Calculated properties

At the PBEsol level, MgRh3In2(10-10) surface (space group #164) (t_film = 3.9 Å) shows a surface energy σ of 1.9 J/m^2. At the rVV10 level, Ta2NbSe6H3 (space group #8) shows a bulk elastic modulus of 53 GPa. At the HSE03 level, MoSiGe (space group #153) shows a strong optical absorption onset E_onset at 10 μm⁻¹ of 1.325 eV, a power reflection coefficient at 589 nm of 55.90 %, a n(193 nm) of 2.672 and an extinction coefficient at 193 nm of 3.712. According to r2SCAN, a Cu atom occupying a Cd lattice site (Cu_Cd) (site 3 of 3) in Cd3Hg2Se5 (space group #160) (8.33% Cu substitution) has a unit-cell parameter a of 4.319 angstrom, a unit-cell parameter c of 53.09 angstrom, an average of the 4 shortest interatomic distances from the doping site of 2.434 angstrom and a volume change per atom of -1.815 %. At the HSE06 level, ScCuSSe(100) surface (space group #12) (t_film = 18.6 Å) shows a surface energy σ of 0.3 J/m^2. At the HSE06 level, CaLa2ThN4(100) surface (space group #139) (t_film = 7.7 Å) shows a theoretical band gap of 2.0 eV. At the LDA level, Pd3In(0001) surface (space group #194) (t_film = 20.4 Å) shows a D(E) averaged from about 0.2 eV below to about 0.2 eV above E_F of 0.804 states/eV per atom. At the HSE06 level, a F atom occupying an O lattice site (F_O) (site 1 of 2) in LaFeAl2O6 (space group #146) (16.7% F substitution) (remark: not the ground state) shows a theoretical highest occupied to lowest unoccupied eigenvalue gap of 3.578 eV, a net spin magnetisation per cell of 4 μB and a maximum local spin moment of 3.531 μB. According to r2SCAN, Ni2Si3 (space group #116) has a ΔH_f of -0.1 eV per atom. According to PBEsol, RbAuC2(110) surface (space group #123) (t_film = 6.3 Å) has an electron affinity of 2.6 eV. According to SG4, a Cu atom occupying a Li lattice site (Cu_Li) (13-fold site) in Li2Sb (space group #159) (1-in-36 replacement) (remark: doubtful) has a ΔE_sub of 1.2 eV. At the PBEsol level, a Ta atom occupying an In lattice site (Ta_In) in PtIn2 (space group #225) (3.12% Ta substitution) (remark: doubtful: the k-mesh, or the interpolation on it, may be too coarse) shows a D(E) averaged from about 0.4 eV below to about 0.4 eV above E_F of 0.375 states/eV per atom. According to PBEsol+SOC, Cd substituting for Ir in L12 TiIr3 (space group Pm-3m) (1 in 24) has a D(E) averaged from about 0.4 eV below to about 0.4 eV above E_F of 0.681 states/eV per atom. At the PBEsol level, fergusonite LuNbO4 shows a theoretical largest energy gap near the Fermi level of 3.546 eV and a theoretical highest occupied to lowest unoccupied eigenvalue gap of 3.546 eV. At the HSE06 level, Ag3PSe4 (space group #121) shows a ΔH_f of -0.2 eV per atom. According to HSE06, Cs2InCrI5Cl (space group #107) (remark: not the ground state) has a ΔH_f of -1.2 eV per atom.